Relaxed structures from a DFT study of these cases:
- a Ge dangling bond (backed by two Si and one Ge) with N in place of the Ge near the interface of SiO2 on relaxed Si0.5Ge0.5(001)
- a Ge dangling bond (backed by two Si and one Ge) near the interface of SiO2 on relaxed Si0.5Ge0.5(001)

They can include metastable forms and reference structures, such as a clean host or a free molecule. Learned potentials proposed many of the starting structures, and made any amorphous part.

A periodic cell (Ge46H3NO72Si89, charge -1, net moment 1 μB), relaxed in r2SCAN:
211
Lattice="11.1006 0 0 0 11.1006 0 0.0499 0.6202 30.3851" pbc="T T T"
O 10.608 5.412 0.167
O 10.99 0.43 0.305
O 5.371 9.226 0.43
O 3.548 11.018 0.411
Ge 6.66 1.193 0.521
Ge 1.746 7.36 0.54
Si 4.725 4.818 0.709
Si 0.981 1.547 0.813
Si 6.628 6.351 0.754
Si 9.956 10.344 0.778
Si 9.543 4.446 0.92
Si 5.859 8.345 1.732
Si 2.737 0.377 1.802
Ge 5.655 2.968 1.924
Si 2.89 5.763 1.915
Ge 0.124 8.625 1.919
Si 8.256 0.197 2.047
Ge 10.966 3.044 2.166
Si 8.23 5.698 2.312
Ge 4.146 1.629 3.292
Si 1.465 4.414 3.325
Ge 4.258 7.216 3.261
Si 6.998 9.782 3.309
Si 1.553 9.951 3.297
Ge 9.755 7.228 3.352
Ge 9.6 1.582 3.505
Si 6.97 4.215 3.55
Ge 5.551 0.123 4.654
Ge 0.06 0.152 4.725
Si 2.802 3.026 4.72
Ge 0.051 5.766 4.728
Si 2.869 8.578 4.707
Ge 5.543 5.714 4.757
Si 8.388 8.564 4.777
Si 8.338 2.964 4.948
Ge 1.45 1.604 6.116
Ge 7.014 7.122 6.128
Ge 1.473 7.173 6.11
Si 4.175 9.924 6.129
Ge 6.939 1.505 6.176
Si 4.131 4.371 6.152
Si 9.753 4.4 6.174
Si 9.742 9.918 6.155
Si 2.807 0.181 7.515
Ge 0.056 3.017 7.534
Ge 5.553 2.992 7.533
Si 2.78 5.734 7.523
Si 8.364 5.738 7.546
Ge 0.049 8.559 7.54
Ge 5.596 8.566 7.509
Si 8.36 11.252 7.542
Ge 4.146 1.587 8.94
Ge 9.72 1.593 8.905
Si 1.447 4.375 8.933
Si 7 4.355 8.91
Ge 4.162 7.145 8.889
Ge 9.708 7.158 8.944
Si 1.454 9.928 8.928
Si 6.994 9.916 8.927
Si 2.805 3.017 10.32
Si 8.366 2.998 10.294
Ge 5.569 5.726 10.278
Ge 11.107 5.703 10.312
Si 2.811 8.544 10.299
Si 8.331 8.584 10.324
Ge 0.038 11.294 10.317
Ge 5.597 11.288 10.326
Ge 1.447 1.625 11.729
Ge 7.02 1.626 11.73
Si 9.704 4.336 11.709
Si 4.172 4.376 11.693
Ge 1.434 7.112 11.682
Ge 6.964 7.147 11.687
Si 4.177 9.904 11.682
Si 9.681 9.969 11.694
Si 8.313 5.707 13.036
Ge 11.059 8.529 12.994
Ge 5.627 3.092 13.104
Si 2.766 5.668 13.087
Ge 5.543 8.541 13.112
Si 2.844 11.281 13.052
Ge 11.12 3.019 13.151
Si 8.393 11.356 13.159
Si 1.377 9.905 14.294
Ge 4.26 1.602 14.434
Ge 9.706 7.04 14.409
Si 7.035 9.895 14.438
Ge 4.059 7.104 14.473
Si 1.437 4.347 14.573
Si 6.996 4.482 14.558
Ge 9.687 1.738 14.66
Si 2.588 8.506 15.736
Si 8.372 8.486 15.784
Ge 0.057 11.233 15.801
Ge 5.719 11.281 15.84
Si 2.8 2.869 15.888
Ge 5.527 5.859 15.938
Ge 11.059 5.702 15.955
Si 8.368 3.293 16.116
Ge 3.736 10.244 16.854
Si 1.993 0.837 16.981
Si 10.189 9.4 16.978
Si 0.776 7.698 17.067
Si 7.195 1.589 17.193
Si 4.296 4.195 17.181
N 9.07 4.231 17.325
Si 6.91 7.365 17.283
O 8.45 0.898 18.034
O 7.525 6.285 18.295
O 6.339 8.542 18.308
H 3.898 9.822 18.309
Si 5.461 2.504 18.411
O 3.464 5.05 18.355
O 9.802 9.803 18.542
O 1.803 0.738 18.649
Si 8.643 5.156 18.647
O 4.359 1.311 18.698
O 0.961 7.467 18.707
Si 8.932 10.997 19.201
O 0.989 4.913 19.285
O 9.827 6.089 19.29
Si 2.98 1.417 19.537
Si 2.511 4.506 19.543
Si 0.269 6.316 19.621
O 2.539 2.934 19.66
Si 6.53 9.16 19.793
O 7.57 10.393 19.845
O 5.734 3.045 19.923
O 7.965 4.417 19.967
O 9.844 0.658 20.323
O 5.094 9.689 20.37
Si 6.582 4.143 20.735
O 5.609 5.434 20.904
O 7.071 8.059 20.875
O 3.224 0.88 21.027
O 2.983 5.051 20.982
O 3.911 7.454 21.017
O 0.546 6.674 21.176
Si 4.203 5.942 21.501
Si 4.3 8.919 21.562
Si 10.414 11.375 21.792
O 10.024 9.823 21.988
O 0.913 11.465 22.041
O 2.964 9.663 22.074
O 6.844 3.491 22.193
Si 2.498 11.214 22.233
Si 6.84 8.045 22.479
Si 0.376 6.554 22.762
O 5.382 8.716 22.779
O 9.69 1.194 22.908
O 6.939 6.529 23.012
O 4.162 5.871 23.121
O 10.291 7.544 23.195
O 10.908 5.123 23.269
O 7.959 8.888 23.267
Si 9.565 8.956 23.255
O 1.761 6.868 23.56
O 3.021 0.607 23.683
Si 6.422 3.072 23.686
O 5.039 2.252 23.814
O 7.537 2.046 24.224
Si 9.123 1.827 24.279
Si 3.102 6.298 24.27
Si 7.071 5.885 24.49
O 9.829 3.227 24.582
O 6.336 4.441 24.563
Si 10.037 4.81 24.596
O 10.01 9.6 24.635
Si 3.995 1.398 24.704
O 8.644 5.621 24.733
O 2.78 5.005 25.174
O 3.798 7.41 25.229
O 9.399 0.871 25.544
O 3.092 2.438 25.545
O 6.412 6.951 25.537
O 4.715 11.53 25.805
O 10.887 5.195 25.912
Si 10.139 10.588 25.86
O 0.625 10.812 26.072
Si 5.064 7.56 26.24
Si 3.166 3.879 26.251
O 5.16 9.113 26.707
O 4.602 4.133 26.951
Si 4.484 10.544 27.087
O 9.494 9.926 27.189
O 2.888 10.389 27.312
O 2.138 3.901 27.476
Si 10.63 5.136 27.496
Si 1.412 10.986 27.469
O 4.849 6.676 27.583
O 1.344 1.439 27.849
O 9.131 5.656 27.843
O 10.804 3.616 28.079
Si 5.14 5.158 28.077
O 6.713 4.798 28.213
O 0.612 6.143 28.176
Si 1.171 2.955 28.332
O 5.044 11.124 28.518
Si 10.162 9.635 28.627
O 0.616 10.131 28.593
Si 7.975 5.472 28.954
O 10.194 8.081 29.005
O 4.434 5.001 29.528
Si 0.242 7.03 29.486
O 7.434 6.86 29.637
H 7.436 2.34 29.676
O 9.332 10.422 29.766
O 1.569 2.998 29.892
O 8.573 4.504 30.13
Si 5.067 11.288 30.159
H 2.816 8.973 30.377

A periodic cell (Ge46H3NO72Si89), relaxed in HSE06:
211
Lattice="11.1006 0 0 0 11.1006 0 0.0499 0.6202 30.3851" pbc="T T T"
H 2.755 8.341 0.029
O 10.542 5.479 0.22
O 10.98 0.414 0.339
O 5.373 9.207 0.436
O 3.553 10.991 0.44
Ge 6.649 1.179 0.53
Ge 1.73 7.349 0.571
Si 4.715 4.823 0.73
Si 0.98 1.534 0.803
Si 6.626 6.337 0.789
Si 9.955 10.324 0.805
Si 9.53 4.452 0.959
Si 5.847 8.336 1.745
Si 2.725 0.365 1.809
Ge 5.637 2.955 1.93
Si 2.875 5.754 1.941
Ge 0.112 8.608 1.955
Si 8.242 0.183 2.057
Ge 10.972 3.039 2.167
Si 8.206 5.68 2.358
Ge 4.123 1.624 3.306
Ge 4.238 7.216 3.276
Si 6.979 9.774 3.322
Si 1.536 9.949 3.316
Si 1.449 4.405 3.351
Ge 9.73 7.219 3.382
Ge 9.584 1.582 3.503
Si 6.935 4.196 3.573
Ge 0.031 0.145 4.732
Ge 5.523 0.111 4.664
Si 2.777 3.014 4.739
Si 2.846 8.573 4.723
Ge 0.019 5.748 4.752
Ge 5.51 5.705 4.769
Si 8.357 8.556 4.797
Si 8.313 2.949 4.959
Ge 1.417 1.591 6.131
Ge 6.978 7.111 6.142
Ge 1.443 7.163 6.121
Si 4.144 9.917 6.148
Ge 6.91 1.492 6.185
Si 4.097 4.364 6.166
Si 9.711 4.386 6.199
Si 9.71 9.914 6.165
Si 2.768 0.166 7.532
Ge 5.518 2.982 7.538
Si 2.741 5.721 7.535
Ge 11.112 8.547 7.545
Ge 5.559 8.552 7.525
Ge 0.019 2.998 7.552
Si 8.314 5.724 7.569
Si 8.324 11.238 7.553
Ge 4.108 1.581 8.946
Ge 9.677 1.575 8.923
Si 6.937 4.349 8.935
Si 1.41 4.361 8.944
Ge 4.111 7.135 8.902
Si 1.411 9.91 8.94
Si 6.958 9.907 8.936
Ge 9.665 7.15 8.951
Si 2.763 3.003 10.332
Si 8.315 2.99 10.296
Ge 5.486 5.711 10.314
Ge 11.065 5.691 10.314
Si 2.76 8.528 10.316
Si 8.285 8.571 10.332
Ge 5.553 11.277 10.329
Ge 11.091 11.262 10.335
Ge 1.412 1.597 11.727
Ge 6.967 1.625 11.729
Si 9.654 4.328 11.7
Ge 1.382 7.09 11.702
Ge 6.897 7.148 11.685
Si 4.128 9.897 11.68
Si 9.633 9.936 11.721
Si 4.079 4.362 11.751
Si 8.252 5.701 13.008
Ge 11.019 8.496 13.031
Ge 11.068 2.991 13.122
Ge 5.574 3.078 13.121
Ge 5.477 8.539 13.118
Si 2.804 11.261 13.062
Si 8.333 11.345 13.147
Si 2.648 5.646 13.168
Si 1.345 9.886 14.307
Ge 4.201 1.595 14.446
Ge 9.603 7.018 14.424
Si 6.967 9.919 14.425
Si 6.959 4.491 14.546
Ge 3.999 7.094 14.481
Ge 9.671 1.695 14.629
Si 1.285 4.275 14.663
Si 2.516 8.466 15.754
Si 8.305 8.524 15.752
Ge 0.042 11.218 15.813
Si 2.742 2.846 15.912
Ge 5.49 5.861 15.928
Ge 5.705 11.329 15.855
Si 8.453 3.35 16.024
Ge 10.781 5.581 16.076
Ge 3.706 10.222 16.873
Si 1.977 0.819 17.005
Si 10.126 9.397 16.966
N 9.373 4.485 17.067
Si 0.663 7.639 17.105
Si 7.252 1.689 17.219
Si 4.259 4.192 17.152
Si 6.883 7.387 17.238
O 8.487 0.996 18.075
O 7.617 6.288 18.153
O 3.458 5.061 18.324
O 6.346 8.516 18.314
H 3.877 9.802 18.328
Si 5.443 2.526 18.377
Si 8.736 5.207 18.547
O 9.763 9.83 18.518
O 4.363 1.314 18.644
O 1.811 0.735 18.669
O 0.931 7.485 18.732
Si 8.938 11.035 19.209
O 1.027 4.934 19.316
O 9.862 6.07 19.325
Si 3.005 1.422 19.526
Si 2.552 4.512 19.543
O 2.558 2.939 19.624
O 7.959 4.323 19.707
Si 0.305 6.325 19.676
Si 6.548 9.175 19.78
O 7.556 10.434 19.798
O 5.696 3.071 19.886
O 9.869 0.65 20.336
O 5.113 9.694 20.345
Si 6.628 4.135 20.641
O 5.699 5.449 20.871
O 7.118 8.094 20.856
O 3.295 0.899 21.006
O 3.077 5.044 20.959
O 3.98 7.455 21.01
O 0.578 6.683 21.213
Si 4.286 5.946 21.489
Si 4.341 8.929 21.551
Si 10.488 11.397 21.796
O 3.009 9.679 22.05
O 10.116 9.851 22.03
O 0.989 11.499 21.992
O 6.942 3.485 22.088
Si 2.565 11.235 22.216
Si 6.89 8.084 22.463
Si 0.422 6.578 22.806
O 5.433 8.751 22.756
O 9.802 1.24 22.905
O 6.994 6.573 22.994
O 4.21 5.876 23.104
O 10.338 7.569 23.216
O 8.009 8.934 23.228
O 10.96 5.149 23.305
Si 9.613 8.98 23.275
Si 6.499 3.075 23.594
O 1.821 6.893 23.561
O 3.093 0.624 23.659
O 5.137 2.222 23.749
O 7.628 2.083 24.145
Si 9.205 1.856 24.268
Si 3.159 6.307 24.265
O 6.378 4.447 24.455
Si 7.109 5.893 24.457
O 9.909 3.243 24.61
Si 10.08 4.828 24.624
Si 4.082 1.411 24.673
O 8.673 5.614 24.715
O 9.998 9.588 24.681
O 2.818 5.023 25.166
O 3.859 7.412 25.219
O 9.43 0.887 25.528
O 3.197 2.476 25.491
O 6.45 6.934 25.52
O 4.76 11.541 25.798
O 10.894 5.24 25.949
Si 10.152 10.605 25.878
O 0.641 10.805 26.064
Si 3.21 3.893 26.238
Si 5.119 7.569 26.234
O 5.213 9.125 26.683
O 4.625 4.177 26.961
Si 4.514 10.544 27.071
O 9.502 9.982 27.216
O 2.917 10.366 27.267
O 2.162 3.872 27.444
Si 1.447 10.967 27.449
Si 10.638 5.11 27.529
O 4.909 6.706 27.588
O 1.405 1.419 27.823
O 9.142 5.62 27.888
O 10.825 3.571 28.044
Si 5.158 5.188 28.098
Si 1.198 2.928 28.304
O 6.717 4.792 28.26
O 0.622 6.076 28.255
O 5.037 11.11 28.523
Si 10.194 9.643 28.628
O 0.647 10.136 28.586
O 10.232 8.078 28.946
Si 7.983 5.455 28.997
O 4.43 5.05 29.539
Si 0.229 7.023 29.51
H 7.428 2.336 29.689
O 7.445 6.841 29.685
O 9.363 10.387 29.792
O 1.563 2.966 29.872
O 8.575 4.486 30.172
Si 5.061 11.266 30.164

A periodic cell (Ge46H3NO72Si89, charge -1, net moment 1 μB), relaxed in HSE06:
211
Lattice="11.1006 0 0 0 11.1006 0 0.0499 0.6202 30.3851" pbc="T T T"
H 2.755 8.343 0.003
O 10.566 5.452 0.193
O 10.977 0.408 0.341
O 5.375 9.213 0.443
O 3.556 11.001 0.438
Ge 6.66 1.181 0.532
Ge 1.735 7.352 0.557
Si 4.723 4.822 0.734
Si 0.978 1.527 0.804
Si 6.627 6.344 0.786
Si 9.951 10.324 0.818
Si 9.532 4.451 0.94
Si 5.856 8.34 1.749
Si 2.733 0.371 1.813
Ge 5.654 2.959 1.932
Si 2.886 5.761 1.934
Ge 0.124 8.611 1.951
Si 8.249 0.191 2.068
Ge 10.976 3.044 2.158
Si 8.222 5.689 2.342
Ge 4.141 1.628 3.304
Si 1.466 4.408 3.338
Ge 4.253 7.219 3.274
Si 6.994 9.775 3.325
Si 1.554 9.95 3.313
Ge 9.749 7.221 3.376
Ge 9.602 1.587 3.506
Si 6.96 4.203 3.566
Ge 5.545 0.118 4.662
Ge 0.056 0.152 4.731
Si 2.799 3.024 4.732
Ge 0.048 5.756 4.741
Si 2.868 8.579 4.721
Ge 5.536 5.711 4.765
Si 8.382 8.561 4.793
Si 8.338 2.96 4.958
Ge 1.447 1.6 6.125
Ge 7.009 7.115 6.137
Ge 1.471 7.169 6.118
Si 4.172 9.923 6.141
Ge 6.937 1.498 6.182
Si 4.126 4.369 6.161
Si 9.748 4.396 6.185
Si 9.739 9.918 6.162
Si 2.804 0.178 7.524
Ge 0.053 3.013 7.542
Ge 5.552 2.989 7.536
Si 2.777 5.73 7.531
Ge 0.046 8.557 7.545
Ge 5.593 8.563 7.516
Si 8.358 11.247 7.55
Si 8.361 5.733 7.555
Ge 4.143 1.586 8.945
Ge 9.717 1.589 8.911
Si 1.445 4.371 8.939
Si 6.998 4.351 8.914
Ge 4.157 7.142 8.895
Ge 9.704 7.157 8.95
Si 1.452 9.924 8.932
Si 6.993 9.912 8.932
Si 2.803 3.016 10.325
Si 8.364 2.996 10.296
Ge 5.567 5.722 10.281
Ge 11.105 5.701 10.315
Si 2.807 8.542 10.303
Si 8.328 8.583 10.33
Ge 0.038 11.289 10.322
Ge 5.596 11.285 10.328
Ge 1.447 1.621 11.733
Ge 7.019 1.623 11.731
Si 9.7 4.335 11.709
Si 4.169 4.375 11.695
Ge 1.433 7.109 11.685
Ge 6.96 7.144 11.691
Si 4.173 9.902 11.68
Si 9.679 9.966 11.697
Si 8.312 5.704 13.035
Ge 11.056 8.525 12.997
Ge 11.119 3.02 13.149
Ge 5.626 3.091 13.101
Si 2.763 5.665 13.088
Ge 5.536 8.54 13.112
Si 2.844 11.275 13.053
Si 8.394 11.355 13.157
Si 1.378 9.902 14.292
Ge 4.26 1.599 14.431
Ge 9.704 7.035 14.41
Si 7.036 9.895 14.43
Ge 4.052 7.105 14.473
Si 1.432 4.348 14.572
Si 6.998 4.475 14.555
Ge 9.686 1.738 14.657
Si 2.577 8.504 15.738
Si 8.371 8.489 15.773
Ge 0.062 11.235 15.79
Ge 5.724 11.284 15.832
Si 2.799 2.869 15.875
Ge 5.528 5.856 15.926
Ge 11.033 5.68 15.969
Si 8.377 3.292 16.111
Ge 3.737 10.247 16.842
Si 2.001 0.841 16.967
Si 10.188 9.404 16.964
Si 0.761 7.691 17.065
Si 7.198 1.594 17.192
Si 4.29 4.195 17.166
N 9.096 4.244 17.299
Si 6.916 7.358 17.264
O 8.431 0.906 18.06
O 3.459 5.044 18.339
O 7.546 6.283 18.267
O 6.34 8.529 18.289
H 3.9 9.829 18.299
Si 5.456 2.513 18.39
O 9.806 9.817 18.523
O 1.808 0.747 18.632
Si 8.651 5.149 18.63
O 4.353 1.322 18.666
O 0.94 7.466 18.704
Si 8.931 10.991 19.204
O 0.995 4.917 19.28
O 9.827 6.069 19.299
Si 2.984 1.425 19.518
Si 2.515 4.507 19.533
Si 0.265 6.31 19.623
O 2.537 2.936 19.652
Si 6.53 9.139 19.774
O 7.581 10.359 19.841
O 5.728 3.047 19.901
O 7.952 4.406 19.936
O 9.841 0.637 20.335
O 5.096 9.673 20.342
Si 6.58 4.132 20.72
O 5.609 5.419 20.916
O 7.052 8.031 20.852
O 3.251 0.887 21.003
O 2.99 5.051 20.967
O 3.918 7.449 21.02
O 0.54 6.662 21.179
Si 4.204 5.938 21.501
Si 4.306 8.92 21.545
Si 10.445 11.404 21.8
O 0.946 11.5 22.013
O 2.979 9.677 22.053
O 10.077 9.863 22.065
O 6.854 3.469 22.169
Si 2.524 11.23 22.213
Si 6.837 8.044 22.455
Si 0.373 6.557 22.764
O 5.389 8.728 22.758
O 9.748 1.256 22.9
O 6.932 6.541 23.016
O 4.146 5.866 23.119
O 10.3 7.558 23.192
O 7.96 8.898 23.209
O 10.899 5.135 23.284
Si 9.561 8.958 23.275
O 1.756 6.866 23.563
O 3.046 0.615 23.665
Si 6.449 3.061 23.668
O 5.084 2.218 23.812
O 7.58 2.059 24.209
Si 9.165 1.849 24.279
Si 3.096 6.296 24.272
O 6.343 4.433 24.536
Si 7.063 5.885 24.484
O 9.851 3.245 24.625
Si 10.034 4.83 24.614
Si 4.019 1.392 24.697
O 8.634 5.625 24.732
O 9.909 9.532 24.711
O 2.781 5.009 25.183
O 3.796 7.405 25.23
O 9.438 0.87 25.523
O 3.13 2.451 25.523
O 6.399 6.937 25.537
O 4.708 11.521 25.814
O 10.868 5.238 25.931
Si 10.115 10.569 25.88
O 0.612 10.727 26.063
Si 5.058 7.556 26.241
Si 3.171 3.879 26.251
O 5.15 9.108 26.706
O 4.59 4.146 26.976
Si 4.475 10.536 27.094
O 9.462 9.985 27.237
O 2.879 10.385 27.315
O 2.125 3.873 27.458
Si 10.616 5.135 27.512
Si 1.395 10.962 27.452
O 4.849 6.682 27.589
O 1.298 1.424 27.775
O 9.12 5.648 27.872
O 10.79 3.605 28.059
Si 5.132 5.17 28.098
O 6.7 4.802 28.243
O 0.603 6.115 28.215
Si 1.148 2.927 28.298
O 5.031 11.107 28.529
Si 10.156 9.647 28.648
O 0.607 10.144 28.605
Si 7.965 5.468 28.982
O 10.204 8.084 28.974
O 4.428 5.029 29.549
Si 0.227 7.031 29.498
H 7.439 2.329 29.686
O 7.429 6.852 29.672
O 9.332 10.392 29.813
O 1.551 2.935 29.856
O 8.565 4.5 30.154
Si 5.065 11.271 30.17

A periodic cell (Ge46H3NO72Si89, charge -2), relaxed in HSE06:
211
Lattice="11.1006 0 0 0 11.1006 0 0.0499 0.6202 30.3851" pbc="T T T"
O 10.57 5.44 0.168
O 10.975 0.413 0.333
O 5.371 9.221 0.443
O 3.554 11.013 0.429
Ge 6.663 1.188 0.53
Ge 1.733 7.356 0.543
Si 4.724 4.824 0.733
Si 0.974 1.53 0.807
Si 6.624 6.352 0.779
Si 9.947 10.33 0.814
Si 9.529 4.455 0.926
Si 5.859 8.346 1.748
Si 2.736 0.378 1.811
Ge 5.661 2.967 1.932
Si 2.889 5.77 1.925
Ge 0.128 8.619 1.94
Si 8.253 0.199 2.069
Ge 10.975 3.053 2.152
Si 8.229 5.7 2.328
Ge 4.149 1.633 3.299
Si 1.474 4.415 3.329
Ge 4.26 7.224 3.269
Si 7.002 9.779 3.321
Si 1.562 9.955 3.305
Ge 9.759 7.227 3.368
Ge 9.612 1.593 3.506
Si 6.975 4.211 3.56
Ge 5.559 0.126 4.658
Ge 0.071 0.16 4.728
Si 2.812 3.034 4.725
Ge 0.064 5.766 4.732
Si 2.881 8.588 4.716
Ge 5.552 5.719 4.76
Si 8.397 8.57 4.787
Si 8.353 2.971 4.955
Ge 1.465 1.61 6.122
Ge 7.027 7.124 6.134
Ge 1.488 7.177 6.114
Si 4.188 9.931 6.135
Ge 6.954 1.507 6.176
Si 4.143 4.377 6.156
Si 9.771 4.407 6.178
Si 9.756 9.925 6.158
Si 2.827 0.189 7.519
Si 8.38 0.16 7.544
Ge 0.076 3.028 7.539
Ge 5.574 2.999 7.532
Si 2.799 5.741 7.527
Si 8.39 5.745 7.547
Ge 0.066 8.567 7.542
Ge 5.613 8.574 7.512
Ge 4.169 1.595 8.943
Ge 9.742 1.602 8.905
Si 1.472 4.383 8.939
Si 7.035 4.355 8.902
Ge 4.184 7.149 8.891
Si 1.476 9.937 8.926
Si 7.018 9.924 8.927
Ge 9.73 7.167 8.95
Si 2.836 3.029 10.322
Si 8.397 3.009 10.297
Ge 0.033 5.712 10.32
Ge 5.611 5.728 10.263
Si 2.832 8.554 10.295
Si 8.356 8.599 10.326
Ge 0.067 11.308 10.315
Ge 5.627 11.298 10.329
Ge 1.474 1.639 11.732
Ge 7.056 1.633 11.735
Si 9.733 4.342 11.718
Si 4.223 4.386 11.678
Ge 1.465 7.127 11.685
Ge 6.998 7.146 11.681
Si 4.202 9.911 11.675
Si 9.707 9.99 11.689
Si 8.361 5.732 13.044
Ge 11.072 8.543 12.987
Si 2.874 11.29 13.044
Ge 5.67 3.106 13.106
Si 2.819 5.671 13.057
Ge 5.57 8.538 13.096
Si 8.436 0.273 13.169
Ge 0.071 3.048 13.164
Si 1.405 9.915 14.278
Ge 4.301 1.601 14.426
Ge 9.789 7.028 14.426
Si 7.074 9.878 14.412
Ge 4.078 7.12 14.465
Si 1.484 4.422 14.556
Si 7.045 4.497 14.563
Ge 9.724 1.777 14.679
Si 2.579 8.501 15.729
Si 2.831 2.894 15.843
Si 8.408 8.474 15.764
Ge 0.084 11.235 15.785
Ge 5.722 11.225 15.809
Ge 5.549 5.862 15.925
Ge 10.991 5.564 15.995
Si 8.331 3.256 16.163
Ge 3.733 10.238 16.82
Si 2.027 0.865 16.943
Si 0.769 7.617 16.987
Si 10.233 9.377 16.951
Si 7.176 1.515 17.136
Si 4.317 4.193 17.169
Si 6.936 7.357 17.271
N 8.755 3.977 17.585
O 8.403 0.807 18.005
O 7.532 6.303 18.312
O 6.336 8.536 18.285
H 3.905 9.845 18.284
Si 5.512 2.514 18.369
O 3.478 5.021 18.358
O 9.845 9.784 18.519
O 1.837 0.79 18.614
O 0.962 7.417 18.648
O 4.393 1.345 18.698
Si 8.578 5.125 18.733
O 9.83 6.053 19.243
Si 8.937 10.948 19.172
O 0.986 4.87 19.259
Si 3.012 1.432 19.519
Si 2.509 4.5 19.536
Si 0.264 6.28 19.564
O 2.583 2.939 19.733
Si 6.528 9.124 19.775
O 5.861 3.057 19.862
O 7.61 10.314 19.861
O 7.979 4.59 20.184
O 9.835 0.625 20.303
O 5.099 9.674 20.356
Si 6.571 4.157 20.779
O 5.535 5.393 20.944
O 7.022 8.006 20.862
O 3.245 0.854 21
O 2.918 5.093 20.977
O 3.897 7.462 21.038
O 0.521 6.639 21.137
Si 4.149 5.945 21.515
Si 4.298 8.928 21.554
Si 10.418 11.41 21.775
O 0.92 11.493 22.009
O 2.968 9.674 22.078
O 10.037 9.879 22.072
O 6.778 3.453 22.22
Si 2.5 11.224 22.209
Si 6.812 8.027 22.461
Si 0.347 6.54 22.718
O 5.374 8.729 22.775
O 9.715 1.278 22.865
O 6.887 6.524 23.03
O 4.107 5.865 23.135
O 10.278 7.548 23.144
O 7.941 8.871 23.224
O 10.868 5.127 23.265
Si 9.542 8.945 23.265
O 1.715 6.853 23.553
O 3.003 0.624 23.669
Si 6.415 3.049 23.717
O 5.045 2.222 23.864
O 7.548 2.033 24.234
Si 9.139 1.843 24.256
Si 3.051 6.296 24.276
Si 7.037 5.88 24.499
O 9.804 3.248 24.615
O 6.335 4.422 24.59
Si 10.006 4.831 24.597
Si 3.967 1.386 24.714
O 8.614 5.642 24.735
O 9.912 9.493 24.711
O 2.747 5.007 25.193
O 3.75 7.404 25.24
O 9.448 0.851 25.484
O 3.078 2.441 25.546
O 6.365 6.937 25.547
O 4.662 11.509 25.823
O 10.848 5.225 25.916
Si 10.112 10.55 25.864
O 0.608 10.709 26.065
Si 5.019 7.55 26.244
Si 3.14 3.877 26.258
O 5.115 9.1 26.718
O 4.564 4.134 26.98
Si 4.45 10.531 27.108
O 9.449 9.99 27.229
O 2.858 10.39 27.354
O 2.1 3.883 27.47
Si 10.597 5.143 27.497
Si 1.371 10.966 27.46
O 4.812 6.672 27.59
O 1.257 1.431 27.768
O 9.101 5.657 27.857
O 10.767 3.62 28.067
Si 5.112 5.162 28.096
O 6.684 4.807 28.231
O 0.582 6.139 28.184
Si 1.122 2.933 28.302
O 5.031 11.108 28.53
Si 10.132 9.653 28.647
O 0.582 10.15 28.613
Si 7.95 5.475 28.971
O 10.183 8.091 28.979
Si 0.217 7.039 29.483
O 4.421 5.017 29.552
H 7.44 2.326 29.678
O 7.416 6.86 29.658
O 9.312 10.405 29.81
O 1.542 2.935 29.853
O 8.554 4.509 30.142
Si 5.065 11.279 30.172
H 2.802 8.965 30.366
